formula  space group  case  theory  remark  energy relative to the Imm2 order [meV/atom]
SnSi₂Ge₃  Cc, no. 9  -  PBE+SOC  doubtful: it includes the strain energy of another functional's geometry  -2.472
Ga₃AsSb₂  Cm, no. 8  Cm site ordering  DFT (PBEsol)  -  0.000
gallium aluminum phosphide Ga₂AlP₃  Cc, no. 9  -  DFT (PBEsol)  -  -0.040
Sr₆SiGeO₂  Pmma, no. 51  Pmma-type order, 33% pairs of dissimilar atoms  PBE+D3  doubtful: it includes the strain energy of another functional's geometry  0.559
Zn₃S₂Se  Cm, no. 8  Cm site ordering  PET-OMAD-S (machine-learned potential)  -  2.310
Sr₆SnGeO₂  Pmma, no. 51  Pmma-type order, 67% pairs of dissimilar atoms  hybrid DFT (HSE06)  doubtful: it includes the strain energy of another functional's geometry  2.449
Cd₃SSe₂  Cm, no. 8  -  DFT (r2SCAN)  doubtful: it includes the strain energy of another functional's geometry  1.735
yttrium scandium aluminum nitride YScAlN₃  C2/c, no. 15  -  PW91  doubtful: it includes the strain energy of another functional's geometry  6.177
Pb2ZrSnO6  Amm2  -  DFT (PBEsol)  -  16.33
MgZn2S3  Cm  Cm order  DFT (r2SCAN)  -  3.144
TiSiTaC₃  C222, no. 21  -  DFT (PBE)  -  39.63
Ti2HfCN2  C2/m  -  BLYP  doubtful: it includes the strain energy of another functional's geometry  -4.846
Hg₃S₂Se  Cm, no. 8  -  hybrid DFT (HSE06)  doubtful: it includes the strain energy of another functional's geometry  1.786
Ba2Si3Ge  C222  -  DFT (PBE)  doubtful: it includes the strain energy of another functional's geometry  -2.196
lanthanum lutetium aluminum oxide LaLuAl₂O₆  Pmma, no. 51  Pmma-type order, 67% pairs of dissimilar atoms  hybrid DFT (HSE06)  doubtful: it includes the strain energy of another functional's geometry  12.72
In2GaN3  Cm  -  DFT-LDA  doubtful: it includes the strain energy of another functional's geometry  12.00